the gas-phase ion-pair formation e⁻ + Ru(allyl)Br(CO)2 → Ru(allyl)(CO)2⁺ + Br⁻ + e⁻ was studied in B2GP-PLYP-D3(BJ)//ωB97X-D3(BJ) (remark: not checked against measurements), where its thermochemical reaction threshold ΔE(0 K) equals 6.72 eV.

the gas-phase dissociative electron attachment e⁻ + InH(OiPr) → InH⁻ + OiPr was studied in CCSD(T)//ωB97X-D3(BJ) (remark: not checked against measurements), where its thermochemical reaction threshold ΔE(0 K) equals 1.65 eV.

the gas-phase ion-pair formation e⁻ + SiF2Br → SiFBr⁺ + F⁻ + e⁻ was studied in r2SCAN-D4//ωB97X-D3(BJ) (remark: not checked against measurements), where its thermochemical reaction threshold ΔE(0 K) equals 11.16 eV.

the gas-phase dissociative ionization e⁻ + MgMeCl → MgMe + Cl⁺ + 2 e⁻ was studied in ωB97M-V//ωB97X-D3(BJ) (remark: not checked against measurements), where its thermochemical reaction threshold ΔE(0 K) equals 17.95 eV.

the reaction SF₃Br(g) + e⁻ → SF₃⁺(g) + Br(g) + 2e⁻ was studied in ωB97M-V//ωB97X-D3(BJ) (remark: not checked against measurements), where its thermochemical reaction threshold ΔE(0 K) equals 10.01 eV.

neutral loss of NH₂ on electron ionization of gaseous HfCl(NH₂) (products: HfCl⁺ + NH₂ + 2 e⁻) was studied in CCSD(T)//ωB97X-D3(BJ) (remark: not checked against measurements; the spin-orbit correction may lower a closed shell slightly too much), where its thermochemical reaction threshold ΔE(0 K) equals 11.65 eV.

Within CCSD(T)//ωB97X-D3(BJ), the gas-phase dissociative electron attachment e⁻ + B(vinyl)Cl2 → BCl2⁻ + C2H3 (remark: not checked against measurements) is found to have a thermochemical reaction threshold ΔE(0 K) of 3.53 eV.

Within r2SCAN-D4//ωB97X-D3(BJ), the gas-phase dissociative ionization e⁻ + Cu(acac)(OH2) → Cu(acac)⁺ + H2O + 2 e⁻ (acac: acetylacetonato) (remark: not checked against measurements; the double hybrid and the other functionals disagree) is found to have a thermochemical reaction threshold ΔE(0 K) of 8.04 eV.

the gas-phase dissociative electron attachment e⁻ + TeOCl2 → TeCl2 + O⁻ was studied in CCSD(T)//ωB97X-D3(BJ) (remark: not checked against measurements), where its thermochemical reaction threshold ΔE(0 K) equals 2.38 eV.

Within B2GP-PLYP-D3(BJ)//ωB97X-D3(BJ), the gas-phase dissociative electron attachment e⁻ + InH(OEt) → InH + OEt⁻ (remark: not checked against measurements) is found to have a thermochemical reaction threshold ΔE(0 K) of 0.24 eV.

Within PBE0-D3(BJ)//ωB97X-D3(BJ), the gas-phase ion-pair formation e⁻ + IrO2F2 → IrOF2⁺ + O⁻ + e⁻ (remark: not checked against measurements) is found to have a thermochemical reaction threshold ΔE(0 K) of 12.26 eV.

the gas-phase DEA channel GaBr₃(py) + e⁻ → Br⁻ + GaBr₂(py) (py: pyridine) was studied in r2SCAN-D4//ωB97X-D3(BJ) (remark: not checked against measurements), where its thermochemical reaction threshold ΔE(0 K) equals 0.46 eV.

Within ωB97M-V//ωB97X-D3(BJ), the gas-phase ion-pair formation e⁻ + LaMe2(OH) → LaMe(OH)⁺ + CH3⁻ + e⁻ (remark: not checked against measurements) is found to have a thermochemical reaction threshold ΔE(0 K) of 7.68 eV.

the gas-phase ion-pair formation e⁻ + CoH → Co⁺ + H⁻ + e⁻ was studied in PBE0-D3(BJ)//ωB97X-D3(BJ) (remark: not checked against measurements), where its thermochemical reaction threshold ΔE(0 K) equals 9.53 eV.

the gas-phase ion-pair formation e⁻ + IrMeF → IrF⁻ + CH3⁺ + e⁻ was studied in ωB97M-V//ωB97X-D3(BJ) (remark: not checked against measurements; a ground state's spin is unsure), where its thermochemical reaction threshold ΔE(0 K) equals 10.88 eV.

Within r2SCAN-D4//ωB97X-D3(BJ), the gas-phase dissociative ionization e⁻ + EtSH → CH2SH⁺ + CH3 + 2 e⁻ (parent molecule: ethanethiol) (remark: not checked against measurements) is found to have a thermochemical reaction threshold ΔE(0 K) of 10.90 eV.

Within PBE0-D3(BJ)//ωB97X-D3(BJ), the gas-phase dissociative ionization e⁻ + SiCl2(NMe2)2 → SiCl2(NMe2) + NMe2⁺ + 2 e⁻ (remark: not checked against measurements; a ground state's spin is unsure; the ion is taken intact, though it has a lower isomer) is found to have a thermochemical reaction threshold ΔE(0 K) of 12.65 eV.

the gas-phase dissociative ionization e⁻ + LuF → Lu⁺ + F + 2 e⁻ was studied in CCSD(T)//ωB97X-D3(BJ) (remark: not checked against measurements), where its thermochemical reaction threshold ΔE(0 K) equals 12.58 eV.

the formation of the CO⁺/Mo(CO)₂(NH₃)⁻ ion pair in electron collisions with free Mo(CO)₃(NH₃) molecules was studied in PBE0-D3(BJ)//ωB97X-D3(BJ) (remark: not checked against measurements), where its thermochemical reaction threshold ΔE(0 K) equals 15.98 eV.

dissociative electron capture by CoCl₂(OH) in the gas phase giving CoCl₂ + OH⁻ was studied in ωB97M-V//ωB97X-D3(BJ) (remark: not checked against measurements), where its thermochemical reaction threshold ΔE(0 K) equals 0.02 eV.

the gas-phase dissociative ionization e⁻ + W(O)Me2 → WMe2 + O⁺ + 2 e⁻ was studied in CCSD(T)//ωB97X-D3(BJ) (remark: not checked against measurements; a large triples correction; a ground state's spin is unsure), where its thermochemical reaction threshold ΔE(0 K) equals 21.22 eV.

Within PBE0-D3(BJ)//ωB97X-D3(BJ), the gas-phase reaction e + MoF₂Cl₃ → MoF₂Cl₂ + Cl⁺ + 2e (remark: not checked against measurements) is found to have a thermochemical reaction threshold ΔE(0 K) of 15.27 eV.

the gas-phase dissociative electron attachment e⁻ + SnMe3(dmp) → SnMe3⁻ + dmp (dmp: 3-dimethylaminopropyl) was studied in PBE0-D3(BJ)//ωB97X-D3(BJ) (remark: not checked against measurements), where its thermochemical reaction threshold ΔE(0 K) equals 1.32 eV.

the gas-phase dissociative ionization e⁻ + iPrOH → CH3CHOH⁺ + CH3 + 2 e⁻ (parent molecule: isopropanol) was studied in PBE0-D3(BJ)//ωB97X-D3(BJ), where its thermochemical reaction threshold ΔE(0 K) equals 10.27 eV.

the gas-phase dissociative electron attachment e⁻ + Mo(NtBu)2F2 → Mo(NtBu)F2 + NtBu⁻ was studied in r2SCAN-D4//ωB97X-D3(BJ) (remark: not checked against measurements; the double hybrid and the other functionals disagree), where its thermochemical reaction threshold ΔE(0 K) equals 4.33 eV.

the reaction FeOBr(g) + e⁻ → FeBr⁺(g) + O(g) + 2e⁻ was studied in ωB97M-V//ωB97X-D3(BJ) (remark: not checked against measurements; unsure, as CCSD(T) disagrees), where its thermochemical reaction threshold ΔE(0 K) equals 12.17 eV.

the dissociative attachment process e + BH₃ → H⁻ + BH₂ in the gas phase was studied in PBE0-D3(BJ)//ωB97X-D3(BJ) (remark: not checked against measurements), where its thermochemical reaction threshold ΔE(0 K) equals 3.73 eV.

the gas-phase dissociative ionization e⁻ + Ni(CO)3(thf) → Ni(CO)2(thf) + CO⁺ + 2 e⁻ (thf: tetrahydrofuran) was studied in r2SCAN-D4//ωB97X-D3(BJ) (remark: not checked against measurements), where its thermochemical reaction threshold ΔE(0 K) equals 15.17 eV.

Within r2SCAN-D4//ωB97X-D3(BJ), the gas-phase dissociative electron attachment e⁻ + BMe2(NCO) → BMe2 + NCO⁻ (remark: not checked against measurements) is found to have a thermochemical reaction threshold ΔE(0 K) of 2.28 eV.

O⁻ formation from gaseous In(O)H by electron-induced ion-pair dissociation, leaving InH⁺ was studied in ωB97M-V//ωB97X-D3(BJ) (remark: not checked against measurements), where its thermochemical reaction threshold ΔE(0 K) equals 9.80 eV.

the gas-phase dissociative electron attachment e⁻ + RuI2(CO)2 → RuI(CO)2 + I⁻ was studied in r2SCAN-D4//ωB97X-D3(BJ) (remark: not checked against measurements), where its thermochemical reaction threshold ΔE(0 K) equals -0.78 eV.

the dissociative (e,2e) ionization of gas-phase Zr(SiCl₃)Cl₃ to SiCl₃⁺ and neutral ZrCl₃ was studied in PBE0-D3(BJ)//ωB97X-D3(BJ) (remark: not checked against measurements), where its thermochemical reaction threshold ΔE(0 K) equals 10.38 eV.